compound & space group & case & theory & remark & result \\
\hline
copper & Fm-3m & (111) cleavage through a layer of substitutional Cr on Cu sites, chromium sheet concentration 4.52/nm², equivalent to 1 in every 4 primitive planar cells, neutral supercell, split at an interlayer distance of 2.06 Å & r2SCAN meta-GGA & - & largest magnetic moment on any atom after rigid separation by 2.2 Å 3.40 μB; largest site magnetic moment with the two halves moved rigidly far apart 3.40 μB \\
RuSi & Pm-3m & free-standing 0.81 nm diameter [100] nanowire, 12 atoms per repeat, as Ru6Si6 & r2SCAN meta-GGA & magnetic here, unlike the bulk, perhaps spuriously; functionals differ widely on its moments; its moments gain little, and may vanish with more k-points & largest atomic moment, m_max 0.14 μB; lowest signed atom-resolved magnetic moment (positive along the largest moment) -0.01 μB; signed sum of atomic magnetic moments in the 12-atom cell 0.55 μB \\
Rh & Fm-3m & free-standing 0.66 nm thick (111) film, 3 atomic layers, with 8 N atoms/nm² adsorbed in an ordered layer on the top face & r2SCAN meta-GGA & magnetic here, unlike the bulk, perhaps spuriously; functionals differ widely on its moments; the adsorbed layer is unstable against desorbing as molecules & largest atomic moment, m_max 0.22 μB; lowest signed atom-resolved magnetic moment (positive along the largest moment) -0.02 μB; signed sum of atomic magnetic moments in the 7-atom cell 0.59 μB \\
cobalt disilicide & Fm-3m & isolated [100] nanowire with a diameter of 1.2 nm, made, Co₁₆Si₃₂ per period, 48 atoms in total & PBEsol on rescaled r2SCAN geometries & functionals differ widely on its moments; its moments gain little, and may vanish with more k-points & largest atomic moment, m_max 0.00 μB \\
ZrC & Fm-3m & cleavage on the (211) plane, a cut that shares one atomic plane's atoms between the two sides, with C outermost on one side and Zr on the other & r2SCAN meta-GGA & r2SCAN probably overstates the clean faces' magnetism; this cut was chosen for its relaxed work, and a flat one may break fewer bonds & largest magnetic moment on any atom after rigid separation by 1.4 Å 0.49 μB; largest magnetic moment on any atom after rigid separation by 1.9 Å 0.20 μB; largest magnetic moment on any atom after rigid separation by 2.6 Å 0.77 μB; largest magnetic moment on any atom after rigid separation by 3.6 Å 0.90 μB; largest site magnetic moment with the two halves moved rigidly far apart 0.98 μB \\
titanium monosilicide & Pnma & isolated [001] nanowire with a diameter of 0.55 nm, made, Ti₄Si₄ per period, 8 atoms in total & r2SCAN meta-GGA & magnetic here, unlike the bulk, perhaps spuriously & largest atomic moment, m_max 0.82 μB; lowest signed atom-resolved magnetic moment (positive along the largest moment) -0.09 μB; signed sum of atomic magnetic moments in the 8-atom cell 1.77 μB \\
nickel monoaluminide & Pm-3m & isolated [100] nanowire with a diameter of 0.46 nm, made, Al₂Ni₂ per period, 4 atoms in total & RPBE on rescaled r2SCAN geometries & the relaxation wasn't fully converged; its moments gain little, and may vanish with more k-points & largest atomic moment, m_max 0.07 μB; lowest signed atom-resolved magnetic moment (positive along the largest moment) 0.02 μB; signed sum of atomic magnetic moments in the 4-atom cell 0.18 μB \\
ruthenium & P6₃/mmc & suspended (11-20)-oriented film, 1.76 nm in thickness,, 13 monolayers & r2SCAN meta-GGA & magnetic here, unlike the bulk, perhaps spuriously; functionals differ widely on its moments & largest atomic moment, m_max 0.98 μB; lowest signed atom-resolved magnetic moment (positive along the largest moment) -0.03 μB; signed sum of atomic magnetic moments in the 26-atom cell 3.70 μB \\